Simulation summary

According to HSE06-D3(BJ)//r²SCAN+rVV10, the reaction O-Zr(C5H5)(NMe2)2* + O3 → O-Zr(NMe2)2(C5H5O3)* (oxidant's insertion; following O-H* + ZrCp(NMe2)3 → O-Zr(C5H5)(NMe2)2* + HNMe2; the grafted Zr is bonded to one O of the surface) on α-cristobalite SiO2(101) with 4.9 single Si-OH groups per nm² (surface supercell of 1.63 nm²) (remark: not checked against measurements; an electron probably moves on adsorption; one determinant describes ozone poorly; the surface has already gained unpaired spins) has an activation barrier relative to the adsorbed state of 0.95 eV.
At the rev-vdW-DF2//r²SCAN+rVV10 level, the etch step (*Si)2(*SiH)CH + HCl(g) → (*Si)(*SiH)CH2 + *SiCl (HCl breaking the C-Si back bond; C in place of the reacting Si atom) on H/Si(100)-(2×1) with H-Si-Si-H dimers (in-plane cell area of 1.18 nm²) (remark: r2SCAN+rVV10 missed its lab check on barriers) shows an activation barrier relative to the adsorbed reactants of 1.22 eV, a TS energy relative to isolated reactants of 0.98 eV, an activation energy of the reverse reaction of 1.27 eV and an overall forward barrier (maximum energy rise between any two states in reaction order) of 1.22 eV.
According to r²SCAN+rVV10, the etch step (*Ge)2(*GeH)GeH + H2O(g) + H2O(g) → (*Ge)2GeH(OH) + *GeH2 + H2O(g) (H2O breaking the Ge-Ge dimer bond, with a second H2O as the proton's relay) on H/Ge(100)-(2×1) with H-Ge-Ge-H dimers (in-plane cell area of 1.28 nm²) (remark: this method missed its lab check on barriers) has an activation barrier relative to the adsorbed reactants of 1.14 eV, a TS energy relative to isolated reactants of 0.54 eV, an Ea,rev (from adsorbed products) of 0.89 eV and an overall Ea (max. rise from any state to a later one, incl. desorption) of 1.14 eV.
According to rev-vdW-DF2//r²SCAN+rVV10, the reaction O-H* + Ru(cymene)(chd) → O-Ru(cymene)(chd·H)* (Ru(cymene)(chd) = (1,3-cyclohexadiene)(p-cymene)ruthenium) on OH/NH-covered β-Si3N4(0001), with 6.0 OH nm⁻² and 6.0 NH nm⁻² (supercell area of 1.50 nm²) (remark: r2SCAN+rVV10 missed its lab check on barriers; a lower path may exist; the slab has a lower form) has an activation energy from the adsorbed state of 1.42 eV and an ETS relative to the separated reactants of 0.71 eV.
At the ωB97M-V//r²SCAN+rVV10 level, the etch step (*Si)SiF3 + HF(g) + H2O(g) → *SiH + H2O(g) + SiF4(g) (HF breaking the last Si-Si back bond, with H2O as the proton's relay; once the site has reacted with 2 HF) on 2×1-reconstructed Si0.5Ge0.5(100) surface, one H per dimer atom (initial bond lengths of one Si at the site: Si–F 1.58, 1.59 and 1.59 Å, Si–Si 2.33 Å, 1.22 nm² surface cell) (remark: r2SCAN+rVV10 missed its lab check on barriers; one random arrangement of the alloy) shows an activation barrier relative to the adsorbed state of 1.41 eV, a transition state energy with respect to the separated reactants of 0.69 eV and a reverse activation barrier relative to the adsorbed products of 2.75 eV.
At the r²SCAN+rVV10 level, the reaction O-H* + Ru(EtCp)(NC4H4) → O-Ru(NC4H4)* + EtCpH (Ru(EtCp)(NC4H4) = (ethylcyclopentadienyl)(pyrrolyl)ruthenium) on amorphous Al2O3 with 7.2 OH/nm² (supercell area of 1.11 nm²) (remark: this method missed its lab check on barriers; a lower path may exist; one patch of a glass that a learned potential made; the slab has a lower form) shows an activation energy from the adsorbed state of 2.65 eV and an ETS relative to the separated reactants of 0.68 eV.
According to HSE06-D3(BJ)//r²SCAN+rVV10, the reaction Ga (adatom) + Si (top layer) → Ga (top layer) + Si (adatom) (an adatom's exchange into the top layer) on clean Si(001)-(2×1) under +1.5% biaxial strain (surface supercell of 2.44 nm²) (remark: not checked against measurements; a bare dimer is flat rather than buckled in some state; its electronic state is in doubt; on this stretched face a flat dimer may be lower) has an E_act of 1.25 eV, a reverse reaction barrier of 0.75 eV and a max(Ej − Ei) over all states i and later states j of the reaction path of 1.42 eV.